With r²SCAN, we obtain for the (101) surface of Sr2NiReO6 [I4/m] (ending in O over SrO) a work function of 2.91 eV.
Calculations on the (110) surface of Zr4NbC5 [I4/mmm] (ending in Zr4NbC5 over Zr4NbC5) with r²SCAN yield a work function of 3.69 eV.
With r²SCAN, we obtain for the epsilon-Fe5Al8(211) surface (Fe2Al2-terminated, with Al beneath) a work function of 4.11 eV.
Calculations on the Nb5MoSn2(001) surface [P-4m2] (terminated by a half-occupied layer of Mo, with Nb2Sn beneath) with r²SCAN yield a work function of 4.14 eV.
Calculations on the (112) surface of BaPtGa3 [I4mm] (ending in Pt over BaGa2) with r²SCAN yield a work function of 3.26 eV.
Calculations on the rock-salt yttrium monotelluride(111) surface (terminated by a half-occupied layer of Y, with Te beneath) with r²SCAN+rVV10 yield a work function of 3.04 eV.
Calculations on the Ti8CN7(311) surface [Fm-3m] (terminated by N (out of CN3), with a half-occupied layer of Ti, 3 N (out of 4 N) and 4 Ti beneath) with r²SCAN yield a work function of 3.77 eV.
Calculations on the (001) surface of Ni9AlB8 [Cmcm] (ending in half a plane of Ni over 2 B) with r²SCAN yield a work function of 5.43 eV.